DFT results

According to DFT (LDA), the (111) surface of Be3Mn (Pm-3m) (11.2 Å film) has a density of states within about 0.2 eV of the Fermi level of 0.559 states/eV per atom, a spin polarisation near the Fermi level of 20.49 % and a largest spin moment on one atom of 0.387 μB.